Computed values

a collision-limit estimate on r²SCAN-D4//PBE0-D3(BJ) run on gas-phase reaction ZrCpMe3 → ZrCpMe2 + Me (remark: not checked against measurements) finished: log₁₀ of the upper-bound high-pressure-limit rate coefficient in s⁻¹ at 400 °C = -3.6
a collision-limit estimate on PBE0-D3(BJ) run on the gas-phase reaction LaCp3 → LaCp2 + Cp (remark: not checked against measurements) finished: log₁₀ of the upper-bound high-pressure-limit rate coefficient in s⁻¹ at 200 °C = -23.1, log₁₀ of the upper-bound high-pressure-limit rate coefficient in s⁻¹ at 300 °C = -15.3, log₁₀ of the upper-bound high-pressure-limit rate coefficient in s⁻¹ at 400 °C = -9.8
a collision-limit estimate on ωB97M(2)//PBE0-D3(BJ) run on gas-phase reaction BH3(py) → BH3 + pyridine, py: pyridine (remark: not checked against measurements) finished: log₁₀ of the upper-bound high-pressure-limit rate coefficient in s⁻¹ at 200 °C = 2.4
a collision-limit estimate on CCSD(T)//PBE0-D3(BJ) run on gas-phase reaction Fe(CO)4(CNMe) → Fe(CO)3(CNMe) + CO, CNMe: methyl isocyanide (remark: not checked against measurements; a ground state's spin is unsure; a large T1 diagnostic) finished: log₁₀ of the upper-bound high-pressure-limit rate coefficient in s⁻¹ at 200 °C = 0.0, log₁₀ of the upper-bound high-pressure-limit rate coefficient in s⁻¹ at 300 °C = 3.4, log₁₀ of the upper-bound high-pressure-limit rate coefficient in s⁻¹ at 400 °C = 5.9
a collision-limit estimate on ωB97M(2)//PBE0-D3(BJ) run on gas-phase reaction ZrEt(OMe)3 → Zr(OMe)3 + Et (remark: not checked against measurements) finished: log₁₀ of the upper-bound high-pressure-limit rate coefficient in s⁻¹ at 400 °C = -1.6
a collision-limit estimate on ωB97M(2)//PBE0-D3(BJ) run on gas-phase reaction Fe(CO)4(PF3) → Fe(CO)4 + PF3 (remark: not checked against measurements; far from the other functionals; a ground state's spin is unsure) finished: log₁₀ of the upper-bound high-pressure-limit rate coefficient in s⁻¹ at 400 °C = 0.3
a collision-limit estimate on r²SCAN-D4//PBE0-D3(BJ) run on the gas-phase reaction Sc(OMe)3 → Sc(OMe)2 + OMe (remark: not checked against measurements) finished: log₁₀ of the upper-bound high-pressure-limit rate coefficient in s⁻¹ at 200 °C = -31.2, log₁₀ of the upper-bound high-pressure-limit rate coefficient in s⁻¹ at 300 °C = -22.4, log₁₀ of the upper-bound high-pressure-limit rate coefficient in s⁻¹ at 400 °C = -16.3
a collision-limit estimate on r²SCAN-D4//PBE0-D3(BJ) run on gas-phase reaction [AlCl2(OAc)]2 → 2 AlCl2(OAc) (remark: not checked against measurements) finished: log₁₀ of the upper-bound high-pressure-limit rate coefficient in s⁻¹ at 200 °C = 2.6, log₁₀ of the upper-bound high-pressure-limit rate coefficient in s⁻¹ at 300 °C = 5.5, log₁₀ of the upper-bound high-pressure-limit rate coefficient in s⁻¹ at 400 °C = 7.6
a collision-limit estimate on r²SCAN-D4//PBE0-D3(BJ) run on gas-phase reaction NbF5(NCMe) → NbF5 + MeCN, NCMe: acetonitrile (remark: not checked against measurements) finished: log₁₀ of the upper-bound high-pressure-limit rate coefficient in s⁻¹ at 200 °C = 8.4, log₁₀ of the upper-bound high-pressure-limit rate coefficient in s⁻¹ at 300 °C = 9.9, log₁₀ of the upper-bound high-pressure-limit rate coefficient in s⁻¹ at 400 °C = 11.0
a collision-limit estimate on r²SCAN-D4//PBE0-D3(BJ) run on gas-phase reaction MgCp(OMe) → MgCp + OMe (remark: not checked against measurements) finished: log₁₀ of the upper-bound high-pressure-limit rate coefficient in s⁻¹ at 200 °C = -22.9, log₁₀ of the upper-bound high-pressure-limit rate coefficient in s⁻¹ at 300 °C = -15.7, log₁₀ of the upper-bound high-pressure-limit rate coefficient in s⁻¹ at 400 °C = -10.7
a collision-limit estimate on ωB97M-V//PBE0-D3(BJ) run on the gas-phase reaction Ti(C5Me5)(OMe)3 → Ti(OMe)3 + C5Me5 (remark: not checked against measurements; unsure, as CCSD(T) disagrees) finished: log₁₀ of the upper-bound high-pressure-limit rate coefficient in s⁻¹ at 200 °C = -9.2, log₁₀ of the upper-bound high-pressure-limit rate coefficient in s⁻¹ at 300 °C = -4.0, log₁₀ of the upper-bound high-pressure-limit rate coefficient in s⁻¹ at 400 °C = -0.3
a collision-limit estimate on CCSD(T)//PBE0-D3(BJ) run on the gas-phase reaction IrCl3 → IrCl2 + Cl (remark: not checked against measurements; spin-orbit coupling is treated only roughly; the program warned about an electronic state) finished: log₁₀ of the upper-bound high-pressure-limit rate coefficient in s⁻¹ at 200 °C = -10.2, log₁₀ of the upper-bound high-pressure-limit rate coefficient in s⁻¹ at 300 °C = -5.8, log₁₀ of the upper-bound high-pressure-limit rate coefficient in s⁻¹ at 400 °C = -2.7